DFT results

With DFT (r2SCAN), we obtain for AlCuSSe (space group C2/m) a mean distance from the Al site to its 9 nearest neighbours of 2.797 Å.